Calculated properties

InTaO4 in C2/m / r2SCAN / elastic constant (C44) 26.8 GPa / elastic constant (C55) 33.3 GPa / elastic constant (C66) 46.4 GPa / elastic constant (C15) -1.7 GPa / elastic constant (C25) -1.8 GPa / elastic constant (C35) 10.5 GPa
La2NiIr3Ga4 in #115 / r2SCAN / states at Fermi level with spin-orbit coupling 0.58 per eV per atom
lithium zirconium chloride in #163 / r2SCAN+rVV10 / energy above hull 0.0 meV/atom / cohesive energy 4.07 eV/atom / density 2.63 g/cm³; vs measured: Li2ZrCl6 (phase not stated): density = 2.5 g/cm³ (298 K)
RbMo(SO4)2 in #147 / HSE06 / theoretical band gap 3.96 eV